Simulation summary

Zn2SSe (space group P-4m2, tetragonal), biaxially strained by +2% in the (001) plane | HSE06@PBE | calculated minimum direct band gap: 2.404 eV